Simulation summary

a-InGaZnO4 model prepared by cooling at 270 K/ps, O atom (bonded to 2 Ga and 1 Zn; to 2 Ga and 2 Zn without the defect; 3.69 Å from the defect) at interstitial H (charge +1; as a hydroxyl; nearest metals Ga at 2.5 Å, Zn at 2.5 Å, Ga at 2.7 Å, Ga at 3.4 Å and In at 3.4 Å); r2SCAN (remark: not checked against measurements; a learned potential made the glass; without the cell's charged background, about 0.2 eV higher per unit of positive charge; with the core hole its sign may differ); initial-state O 1s binding-energy shift (relative to its element's mean in the defect-free film): 0.01 eV; initial-state O 1s binding-energy shift (relative to the same atom without the defect): 0.15 eV